First-principles data

Al$_2$GeTe [I-42d, #122], at 300 kelvin / r²SCAN+rVV10 / κ$_{lat}$ (a axis) 24 W/m-K / LTC along the b-axis 24 W/m-K / κ$_{lat}$ (c axis) 22 W/m-K
marcasite-type OsSb$_2$, at 600 kelvin / r²SCAN / lattice component of thermal conductivity (κ$_l$) 12 W/m-K / k$_L$ (no isotope scattering) 12 W/m-K / lattice thermal conductivity at a crystallite size of 100 nm 8.0 W/m-K / lattice thermal diffusivity 6.4 mm²/s / isochoric heat capacity per unit volume 1.89 MJ/(m³ K) / anharmonic phonon linewidth as a percentage of phonon frequency (weighted by heat capacity) 0.58
Ca$_3$GeSe$_4$ [Pmm2, #25], at 300 kelvin / r²SCAN+rVV10 / κ$_{lat}$ (a axis) 3.4 W/m-K / LTC along the b-axis 1.8 W/m-K / κ$_{lat}$ (c axis) 2.7 W/m-K
BaMg$_2$BiSb [P3m1, #156], at 600 kelvin / r²SCAN+rVV10 / lattice component of thermal conductivity (κ$_l$) 2.3 W/m-K / k$_L$ (no isotope scattering) 2.4 W/m-K / lattice thermal conductivity at a crystallite size of 100 nm 1.8 W/m-K / lattice thermal diffusivity 1.9 mm²/s / isochoric heat capacity per unit volume 1.24 MJ/(m³ K) / anharmonic phonon linewidth as a percentage of phonon frequency (weighted by heat capacity) 2.0
Ca$_3$CuRhO$_6$ [C2/c, #15], at 300 kelvin / r²SCAN / lattice component of thermal conductivity (κ$_l$) 3.8 W/m-K / k$_L$ (no isotope scattering) 3.8 W/m-K / lattice thermal conductivity at a crystallite size of 100 nm 3.0 W/m-K / lattice thermal diffusivity 1.4 mm²/s / isochoric heat capacity per unit volume 2.78 MJ/(m³ K) / anharmonic phonon linewidth as a percentage of phonon frequency (weighted by heat capacity) 2.2
Sc$_2$GeO$_5$ [C2/c, #15], at 300 kelvin / r²SCAN / κ$_{lat}$ (a axis) 9.8 W/m-K / LTC along the b-axis 9.4 W/m-K / κ$_{lat}$ (c axis) 9.6 W/m-K
LiCaN [Pnma, #62], at 600 kelvin / r²SCAN / κ$_{lat}$ (a axis) 4.0 W/m-K / LTC along the b-axis 5.8 W/m-K / κ$_{lat}$ (c axis) 3.4 W/m-K
Cd$_4$Te$_3$Se [R3m, #160], at 300 kelvin / r²SCAN+rVV10 / lattice component of thermal conductivity (κ$_l$) 3.3 W/m-K / k$_L$ (no isotope scattering) 3.4 W/m-K / lattice thermal conductivity at a crystallite size of 100 nm 1.9 W/m-K / lattice thermal diffusivity 2.7 mm²/s / isochoric heat capacity per unit volume 1.22 MJ/(m³ K) / anharmonic phonon linewidth as a percentage of phonon frequency (weighted by heat capacity) 3.2
LuCuO3 [Pnma], at 300 K / r²SCAN / lattice component of thermal conductivity (κ$_l$) 7.4 W/m-K / k$_L$ (no isotope scattering) 7.5 W/m-K / lattice thermal conductivity at a crystallite size of 100 nm 5.0 W/m-K / lattice thermal diffusivity 2.5 mm²/s / isochoric heat capacity per unit volume 2.99 MJ/(m³ K) / anharmonic phonon linewidth as a percentage of phonon frequency (weighted by heat capacity) 1.5
Gadox (Gd$_2$O$_2$S), at 600 kelvin / r²SCAN / κ$_{lat}$ (a axis) 7.3 W/m-K / LTC along the b-axis 7.3 W/m-K / κ$_{lat}$ (c axis) 5.2 W/m-K
Pr$_2$ZrS$_5$ [Pnma, #62], at 300 kelvin / r²SCAN / κ$_{lat}$ (a axis) 2.1 W/m-K / LTC along the b-axis 3.3 W/m-K / κ$_{lat}$ (c axis) 2.8 W/m-K
SnMoO$_4$ [I4$_1$md, #109], at 600 kelvin / r²SCAN / κ$_{lat}$ (a axis) 11 W/m-K / LTC along the b-axis 11 W/m-K / κ$_{lat}$ (c axis) 14 W/m-K
BaSrMgBi$_2$ [Cmc2$_1$, #36], at 300 kelvin / r²SCAN+rVV10 / lattice component of thermal conductivity (κ$_l$) 1.6 W/m-K / k$_L$ (no isotope scattering) 1.6 W/m-K / lattice thermal conductivity at a crystallite size of 100 nm 1.1 W/m-K / lattice thermal diffusivity 1.5 mm²/s / isochoric heat capacity per unit volume 1.09 MJ/(m³ K) / anharmonic phonon linewidth as a percentage of phonon frequency (weighted by heat capacity) 1.5
alpha-BaAlF$_5$, at 600 kelvin / r²SCAN / lattice component of thermal conductivity (κ$_l$) 1.1 W/m-K / k$_L$ (no isotope scattering) 1.1 W/m-K / lattice thermal conductivity at a crystallite size of 100 nm 1.0 W/m-K / lattice thermal diffusivity 0.37 mm²/s / isochoric heat capacity per unit volume 2.92 MJ/(m³ K) / anharmonic phonon linewidth as a percentage of phonon frequency (weighted by heat capacity) 6.6
gamma-Li$_3$PS$_4$, at 300 kelvin / r²SCAN / lattice component of thermal conductivity (κ$_l$) 4.6 W/m-K / k$_L$ (no isotope scattering) 4.6 W/m-K / lattice thermal conductivity at a crystallite size of 100 nm 2.9 W/m-K / lattice thermal diffusivity 2.6 mm²/s / isochoric heat capacity per unit volume 1.75 MJ/(m³ K) / anharmonic phonon linewidth as a percentage of phonon frequency (weighted by heat capacity) 2.0
Zn$_4$MnTe$_5$ [I-4, #82], at 300 kelvin / r²SCAN+rVV10 / κ$_{lat}$ (a axis) 14 W/m-K / LTC along the b-axis 14 W/m-K / κ$_{lat}$ (c axis) 14 W/m-K